First-principles data

compound, system, method, remark, "E_B(Cu 2p3/2) (E_F = 0, calibrated to one experimental line) [eV]", E_B(Cu 2p3/2) − E_B(substrate Cu 2p3/2) [eV]
clean (111) surface of copper, "surface Cu atom (bonded to 9 Cu, and to N of the adsorbate; 0.3 Å above the adsorbate-free surface's top heavy atom; one of 2 alike) beside intact adsorbed Ti(NMe2)4, adsorption density 0.67 nm⁻²", RPBE ΔSCF on r2SCAN+rVV10 geometries, "its lab check passed, but had no case like this", 932.59, -0.22